First-principles data

With PBEsol, we obtain for L12 Pt3Ga in Pm-3m a DOS within ~0.2 eV of EF of 0.646 states/eV per atom.

With PBE, we obtain for Mg17La2Co4 in I-42m an atomic volume of 20.8 Å³/atom.